First-principles data

a-Ga-Zn-O (cation ratio Ga:Zn = 5:1), O vacancy (charge +1; the missing O was bonded to 3 Ga; nearest metals Ga at 1.6 Å, Ga at 2.3 Å, Ga at 2.5 Å, Ga at 2.9 Å and Ga at 3.3 Å) / HSE06 on r²SCAN geometries (remark: not checked against measurements; a learned potential made the glass; it may ionize in a larger cell; this form is never the stable one in HSE06) / standard deviation of the whole ESR pattern from In, Ga and H hyperfine splittings 122.3 mT / standard deviation of the whole ESR pattern from In, Ga and H hyperfine splittings (without the nucleus that adds most) 7.4 mT / participation ratio of the spin (as a share of a cell of about 170 atoms) 0.022
unsupported 12-cation-layer (001) slab cleaved from ferroelectric o-Hf0.5Zr0.5O2 (Pca21), polar c axis, alternating Hf/Zr planes, 1 × (F⁻ added to the positive face, O → F on the negative face) per 26 Å² surface cell / r²SCAN+rVV10 (remark: not checked against measurements; the k-mesh can miss a band edge) / electron affinity (from the bulk band edge, polarization's positive face) 2.33 eV / electron affinity (from the bulk band edge, polarization's negative face) 2.79 eV
gas-phase ion-pair formation e⁻ + Ga(NMe3) → Ga⁻ + NMe3⁺ + e⁻ / PBE0-D3(BJ)//ωB97X-D3(BJ) (remark: not checked against measurements; an atom's spin-orbit lowering may be too small) / thermochemical threshold energy at 0 K 7.78 eV
gaseous Fe(C4H6), name: (butadiene)iron / ωB97M-V//ωB97X-D3(BJ) (remark: the triplet is spin-contaminated, so the true gap may differ much) / electronic energy of the triplet relative to the quintet 0.31 eV